First-principles data

With DFT (PBEsol), we obtain for YI3 [P63/m] (on the lattice of NpI3) an avg. NN distance rNN of 3.169 angstrom and a mean Y-site bond distance (CN = 9) of 3.253 angstrom.
With r2SCAN meta-GGA, we obtain for Pd6In [R-3] (on the lattice of Au6In) an avg. NN distance rNN of 2.819 angstrom and a mean Pd-site bond distance (CN = 14) of 3.064 angstrom.